formula & space group & method & V/N [Å3/atom] \\
\hline
rhombohedral VNaF$_{3}$ & No. 161 & r²SCAN & 13 \\
triclinic NiAg$_{2}$F$_{8}$ & No. 2 & r2SCAN+U & 13 \\